Simulation summary

DFT-PBEsol predicts that Hf substituting for Eu (HfEu) in EuFe2Si2 (space group I4/mmm) (1/5 substitution) (remark: doubtful) has an average DOS within approximately ±0.4 eV of the Fermi level of 1.659 states/eV per atom, an electron spin polarization in an energy window around EF of 58.77 %, a total magnetization of the cell of 23.29 μB and a maximum site-projected spin moment of 6.548 μB.
WC gives a neutral O vacancy in RuCoPbO6 (space group P312) (27-atom cell) an average DOS within approximately ±0.4 eV of the Fermi level of 0.615 states/eV per atom, an electron spin polarization in an energy window around EF of 0.43 %, a total magnetization of the cell of 4.301 μB and a maximum site-projected spin moment of 0.781 μB.